DFT results

Calculations on tetragonal Y3PdAg2(110) surface (No. 123) (5.0 Å thick) with PBEsol yield a density of states within about 0.2 eV of the Fermi level of 0.943 states/eV per atom.